Calculated properties

compound, case, method, remark, result
oxygen adatom layer on the silicon-terminated Mo3Si(110) surface, slab cell with a surface area of 1.35 nm², RPBE//rev-vdW-DF2, "not checked against measurements; the surface itself rearranges; may be far too high, as forms that rebuild the surface were set aside", "mean formation energy per adsorbate at 17.0 per nm², against O2(g) -2.50 eV"
an adlayer of atomic Mo on Si-terminated Mo5Si3(110), 1.01 nm² cell, RPBE//rev-vdW-DF2, not checked against measurements, "average formation energy per adsorbate at a coverage of 1.0 nm⁻², relative to bulk Mo 1.41 eV; average formation energy per adsorbate at a coverage of 14.9 nm⁻², relative to bulk Mo 0.51 eV; average formation energy per adsorbate at a coverage of 17.9 nm⁻², relative to bulk Mo 0.68 eV"
(CH3)3CN adlayer on the Si-terminated WSi2(112) surface (tetragonal phase), slab cell with a surface area of 1.66 nm², rev-vdW-DF2, not checked against measurements; lies above a mixture of thinner and denser layers in rev-vdW-DF2, "E_f/adsorbate (mean) at 3.0 per nm², gas references CH4, NH3 and H2 2.10 eV"
an adlayer of N(CH3)2 on Si-terminated TaSi2(10-12), 1.53 nm² cell, rev-vdW-DF2, not checked against measurements, "E_f/adsorbate (mean) at 0.7 per nm², gas references CH4, NH3 and H2 0.60 eV; E_f/adsorbate (mean) at 1.3 per nm², gas references CH4, NH3 and H2 0.63 eV; E_f/adsorbate (mean) at 2.0 per nm², gas references CH4, NH3 and H2 0.65 eV; E_f/adsorbate (mean) at 2.6 per nm², gas references CH4, NH3 and H2 0.79 eV; E_f/adsorbate (mean) at 3.9 per nm², gas references CH4, NH3 and H2 0.95 eV"
atomic rhodium adsorbed as a layer on Al/Rh-terminated RhAl(110), slab cell with a surface area of 1.01 nm², r²SCAN+rVV10//rev-vdW-DF2, not checked against measurements; lies above a mixture of thinner and denser layers in rev-vdW-DF2, "average formation energy per adsorbate at a coverage of 4.0 nm⁻², relative to bulk Rh 0.88 eV; average formation energy per adsorbate at a coverage of 5.9 nm⁻², relative to bulk Rh 0.82 eV; average formation energy per adsorbate at a coverage of 7.9 nm⁻², relative to bulk Rh 0.65 eV; average formation energy per adsorbate at a coverage of 9.9 nm⁻², relative to bulk Rh 0.54 eV; average formation energy per adsorbate at a coverage of 11.9 nm⁻², relative to bulk Rh 0.45 eV; average formation energy per adsorbate at a coverage of 13.8 nm⁻², relative to bulk Rh 0.34 eV"
"CN overlayer on NiSi(010) (mixed Ni/Si termination, b < a < c)", slab cell with a surface area of 1.16 nm², r²SCAN+rVV10//rev-vdW-DF2, "not checked against measurements; the surface itself rearranges; may be far too high, as forms that rebuild the surface were set aside", "E_f/adsorbate (mean) at 13.9 per nm², gas references CH4, NH3 and H2 3.27 eV"
atomic O adlayer on Al/Sc-terminated Al3Sc(111), slab cell with a surface area of 1.16 nm², r²SCAN+rVV10//rev-vdW-DF2, "not checked against measurements; may be far too high, as forms that rebuild the surface were set aside", "mean formation energy per adsorbate at 14.6 per nm², against O2(g) -4.99 eV"
an adlayer of atomic F on Mo(321), 1.11 nm² cell, rev-vdW-DF2, -, "mean formation energy per adsorbate at 0.9 per nm², against F2(g) -4.63 eV; mean formation energy per adsorbate at 3.6 per nm², against F2(g) -4.63 eV; mean formation energy per adsorbate at 5.4 per nm², against F2(g) -4.59 eV; mean formation energy per adsorbate at 7.2 per nm², against F2(g) -4.43 eV; mean formation energy per adsorbate at 10.8 per nm², against F2(g) -4.24 eV; mean formation energy per adsorbate at 16.2 per nm², against F2(g) -3.92 eV"
an adlayer of TaCp on Al-terminated Al3Ta(110), 1.86 nm² cell, rev-vdW-DF2, "not checked against measurements; at best metastable in rev-vdW-DF2; a forced packing, past saturation", "average formation energy per adsorbate at a coverage of 4.8 nm⁻², relative to bulk Ta and gas-phase CH4 and H2 5.82 eV"
an adlayer of NH on Si-terminated tetragonal MoSi2(112), 1.24 nm² cell, rev-vdW-DF2, not checked against measurements; the surface itself rearranges, "average formation energy per adsorbate with respect to NH3 and H2 gases, 7.3 adsorbates/nm² -0.53 eV; average formation energy per adsorbate with respect to NH3 and H2 gases, 9.7 adsorbates/nm² -0.46 eV; average formation energy per adsorbate with respect to NH3 and H2 gases, 12.1 adsorbates/nm² -0.39 eV; average formation energy per adsorbate with respect to NH3 and H2 gases, 16.9 adsorbates/nm² -0.07 eV"
an adlayer of CHC on Si-terminated PtSi(011) (axes b < a < c), 1.58 nm² cell, RPBE//rev-vdW-DF2, "not checked against measurements; the surface itself rearranges; at best metastable in rev-vdW-DF2; a forced packing, past saturation", "average formation energy per adsorbate with respect to CH4 and H2 gases, 11.4 adsorbates/nm² 5.06 eV"
atomic Si adlayer on Rh(111), slab cell with a surface area of 1.01 nm², r²SCAN+rVV10//rev-vdW-DF2, the slab's lower magnetic state isn't used, "average formation energy per adsorbate with respect to SiH4 and H2 gases, 13.9 adsorbates/nm² -1.09 eV; average formation energy per adsorbate with respect to SiH4 and H2 gases, 15.9 adsorbates/nm² -0.97 eV"
an adlayer of atomic F on Ru(0001), 1.02 nm² cell, r²SCAN+rVV10//rev-vdW-DF2, "a forced packing, past saturation", "mean formation energy per adsorbate at 23.6 per nm², against F2(g) -1.79 eV"
an adlayer of atomic N on Ir(111), 1.03 nm² cell, rev-vdW-DF2, -, "mean formation energy per adsorbate at 13.6 per nm², against N2(g) 0.70 eV; mean formation energy per adsorbate at 15.5 per nm², against N2(g) 0.84 eV"
an adlayer of atomic Ti on Al-terminated γ-TiAl(110), 1.37 nm² cell, RPBE//rev-vdW-DF2, not checked against measurements; the surface itself rearranges, "average formation energy per adsorbate at a coverage of 18.3 nm⁻², relative to bulk Ti 0.10 eV"
OH adlayer on Al-terminated Al3Ti(110), slab cell with a surface area of 1.4 nm², r²SCAN+rVV10//rev-vdW-DF2, not checked against measurements; the surface itself rearranges; lies above a mixture of thinner and denser layers in rev-vdW-DF2, "average formation energy per adsorbate with respect to H2O and H2 gases, 6.4 adsorbates/nm² -1.45 eV; average formation energy per adsorbate with respect to H2O and H2 gases, 8.6 adsorbates/nm² -1.46 eV"
layer of Ti adatoms on the Si-terminated C49-TiSi2(021) surface (a < c < b setting), slab cell with a surface area of 1.36 nm², optB88-vdW//rev-vdW-DF2, not checked against measurements; the surface itself rearranges; lies above a mixture of thinner and denser layers in rev-vdW-DF2, "average formation energy per adsorbate at a coverage of 7.4 nm⁻², relative to bulk Ti -0.14 eV"
"(110) facet of CoSi2, Co/Si-terminated, with adsorbed CH2CHCH2", slab cell with a surface area of 1.21 nm², rev-vdW-DF2, "not checked against measurements; the surface itself rearranges; a forced packing, past saturation", "average formation energy per adsorbate with respect to CH4 and H2 gases, 8.2 adsorbates/nm² 3.59 eV"
adlayer of Me-amd on Al-terminated θ-CuAl2(001), "1.83 nm² cell, Me-amd: N,N'-dimethylacetamidinate", rev-vdW-DF2, not checked against measurements, "E_f/adsorbate (mean) at 0.5 per nm², gas references CH4, NH3 and H2 2.38 eV; E_f/adsorbate (mean) at 1.1 per nm², gas references CH4, NH3 and H2 2.39 eV; E_f/adsorbate (mean) at 1.6 per nm², gas references CH4, NH3 and H2 2.42 eV; E_f/adsorbate (mean) at 2.2 per nm², gas references CH4, NH3 and H2 2.50 eV; E_f/adsorbate (mean) at 2.7 per nm², gas references CH4, NH3 and H2 2.58 eV; E_f/adsorbate (mean) at 3.3 per nm², gas references CH4, NH3 and H2 2.80 eV"
adlayer of Cp on Si-terminated IrSi(011) (axes b < a < c), slab cell with a surface area of 1.57 nm², RPBE//rev-vdW-DF2, not checked against measurements, "average formation energy per adsorbate with respect to CH4 and H2 gases, 0.6 adsorbates/nm² 6.39 eV; average formation energy per adsorbate with respect to CH4 and H2 gases, 1.3 adsorbates/nm² 6.38 eV; average formation energy per adsorbate with respect to CH4 and H2 gases, 1.9 adsorbates/nm² 6.38 eV; average formation energy per adsorbate with respect to CH4 and H2 gases, 2.5 adsorbates/nm² 6.38 eV; average formation energy per adsorbate with respect to CH4 and H2 gases, 3.2 adsorbates/nm² 6.53 eV; average formation energy per adsorbate with respect to CH4 and H2 gases, 3.8 adsorbates/nm² 6.69 eV"
adlayer of dmap on Si-terminated NiSi2(111), "1.54 nm² cell, dmap: 1-dimethylamino-2-propoxide", r²SCAN+rVV10//rev-vdW-DF2, "not checked against measurements; the surface itself rearranges; a forced packing, past saturation", "average formation energy per adsorbate at a coverage of 5.2 nm⁻², relative to gas-phase CH4, H2O, NH3 and H2 4.73 eV; average formation energy per adsorbate at a coverage of 5.9 nm⁻², relative to gas-phase CH4, H2O, NH3 and H2 5.66 eV"
an adlayer of acac on Al/Co-terminated CoAl(110), "0.91 nm² cell, acac: acetylacetonate", optB88-vdW//rev-vdW-DF2, not checked against measurements; the program warned about an electronic state, "E_f/adsorbate (mean) at 2.2 per nm², gas references CH4, H2O and H2 3.33 eV"
layer of P adatoms on the Mo/N-terminated β-Mo2N(001) surface, slab cell with a surface area of 1.08 nm², RPBE//rev-vdW-DF2, not checked against measurements, "average formation energy per adsorbate with respect to PH3 and H2 gases, 18.5 adsorbates/nm² -0.17 eV"
atomic F adlayer on Al/Ni-terminated NiAl(110), slab cell with a surface area of 0.94 nm², optB88-vdW//rev-vdW-DF2, "not checked against measurements; the surface itself rearranges; lies above a mixture of thinner and denser layers in rev-vdW-DF2; may be far too high, as forms that rebuild the surface were set aside", "mean formation energy per adsorbate at 14.9 per nm², against F2(g) -3.90 eV"